monoclinic InGaS2 (space group C2/c, No. 15) was studied in DFT (PBEsol), where its calculated band-gap energy equals 0.27 eV.
The (001) surface plane of monoclinic RuSbAs (space group P2_1/c, No. 14) (11.4 Å film) was studied in DFT (r2SCAN), where its work function φ equals 4.72 eV.
The (010) surface of Y2Zr2O7 (space group C2/m) (14.1 Å film) was studied in DFT (LDA), where its IP equals 6.02 eV.
Within hybrid DFT (HSE06), orthorhombic Ga2BN2P (space group Imm2, No. 44) is found to have a calculated band-gap energy of 2.12 eV.
orthorhombic V4HfTiO10 (space group Amm2, No. 38) was studied in hybrid DFT (HSE06), where its lattice parameter a equals 10.06 angstrom, its unit cell dimension b equals 3.757 angstrom and its c lattice constant equals 9.977 angstrom.
Within HISS, a sheet of tetragonal FeWO4Cl (space group P4/nmm, No. 129) (2 layers) (remark: not the ground state) is found to have a net magnetization of 0.71 μ_B/atom.
Within hybrid DFT (HSE06), a Br dopant on a Se site (site 2 of 2) in monoclinic Ag2HgSiSe3Te (space group Cm, No. 8) (1 in 12) is found to have a calculated largest E_g near the Fermi energy of 0.690 eV and a calculated HOMO-LUMO gap of 0.000 eV.
Pd2Ni3GeSi3 (space group Amm2) was studied in DFT (PBEsol), where its D(E) averaged from about 0.4 eV below to about 0.4 eV above E_F equals 0.356 states/eV per atom.